formula, case, functional, remark, "IE shift vs. bare film (from bulk Ev, avg. of both faces) [eV]"
"freestanding HfO2 membrane with (011) faces and 8 cation layers, derived from the polar oIII polymorph (Pca2_1)", "P ∥ c, 1 O²⁻ per 37 Å² moved from the −P face to the +P face", one-shot HSE06 on r2SCAN+rVV10 orbitals and geometries, not checked against measurements; the bare film is only metastable; it may have no barrier to the lower form; only metastable, 0.17